Computed values

PBE0-D3(BJ) on r2SCAN+rVV10 geometries gives one Ar atom in amorphous MgAl2O4 network (remark: not checked against measurements; a learned potential made the glass) a solution energy at the lowest site (from the free gas, negative if bound, median over 5 cells) of 1.39 eV.